Simulation summary

Calculations on Mn2Ti7Nb2N9 (I4/mmm) with r²SCAN yield a largest atomic magnetic moment of 2.58 μ_B, a μ_0M_s of 0.00 T, an abs(P(EF)) of 0.00 % and an energy change from FM to the most stable non-FM ordering of -122 meV per magnetic atom.
Calculations on Cu2Cd2O5 (P42/m) with r²SCAN (remark: the magnetic order is undecided) yield a largest atomic magnetic moment of 0.30 μ_B, a μ_0M_s of 0.06 T, an abs(P(EF)) of 66 % and an energy change from FM to the most stable non-FM ordering of 1 meV per magnetic atom.
Calculations on Co3Si (Cmcm) with GGA-PBEsol yield a largest atomic magnetic moment of 1.59 μ_B, a μ_0M_s of 0.81 T, an abs(P(EF)) of 12 % and an energy change from FM to the most stable non-FM ordering of 33 meV per magnetic atom.
With r2SCAN+U, we obtain for Li8Mn3Si4O15 (Cm) a largest atomic magnetic moment of 3.88 μ_B, a μ_0M_s of 0.00 T and an energy change from FM to the most stable non-FM ordering of -182 meV per magnetic atom.